According to DFT-LDA, SrLaFe₂O₆ (space group Fm3̄m, #225) (remark: doubtful: it includes the strain energy of another functional's geometry) has an energy of mixing from SrFeO3 and LaFeO3 in the Pm-3m structure of -39.54 meV/atom.